With PBEsol, we obtain for the band of the Al-O stretch of O bonded to Al and Hf (mixed with the Hf-O stretch of OH bonded to Hf; one mode per cell) at the reacting site after the step Hf-O-H* + AlMe3 → Hf-O-AlMe2* + CH4 (earlier: HfCl4 binds at O-H and loses Cl as HCl, then H2O replaces the grafted group's Cl with OH, releasing HCl (three times)) on α-cristobalite SiO2(101) with 4.9 single silanols per nm² (1.6 nm² cell) (remark: the product may have lower forms) an avg. bond length (stretching bonds) of 1.810 Å.